Crystal & System & Theory & Remark & Equilibrium adsorbate coverage at 200 °C, p(AlF) = 10 Pa [per nm²] & Equilibrium adsorbate coverage at 300 °C, p(AlF) = 10 Pa [per nm²] \\
\hline
AlF adsorbed on Ir(100) & surface cell area 1.19 nm² & harmonic free energies on RPBE//rev-vdW-DF2 & not checked against measurements; rough, and ignores reactions; a lower bound, as no denser layer was counted & 13.4 & 13.4 \\